| Formula | System | Method | Remark | Shortest Mg-C bond distance [Å] | Distance from Mg to its farthest bonded C neighbor [Å] | Smallest r(Mg–Rh) to a substrate atom [Å] | Mg-Rh bond length to surface (max) [Å] | Height along the surface normal, measured from the adsorbate-free slab's topmost heavy atom [Å] |
|---|---|---|---|---|---|---|---|---|
| bare Rh(111) | Mg atom (in C5H5Mg; bonded to 5 C, and to 3 Rh of the surface) of reacted MgCp2 (split into C5H5Mg (on Rh) and C5H5 (on Rh)), coverage 1.01 per nm² | r²SCAN+rVV10 | other products may be lower | 2.33 | 2.34 | 2.67 | 2.83 | 2.2 |